First-principles data

Task: estimate the r2SCAN, harmonic result for NiPd2Te2 [Ibam].
Answer: one-dimensional root-mean-square displacement of tellurium at 298 K from r2SCAN 0.0918 Å

Task: estimate the r2SCAN, harmonic result for Pd₈Te [I4/mmm, No. 139].
Answer: one-dimensional root-mean-square displacement of tellurium at 298 K from r2SCAN 0.1045 Å